Computed values

formula & symmetry & method & E_hull (compound itself excluded from the hull) [meV/atom] & N(EF) [per eV per atom] \\
\hline
tetragonal PrYCr4Si4 (praseodymium yttrium chromium silicide) & P4/mmm & DFT-r2SCAN & 5 & 0.43 \\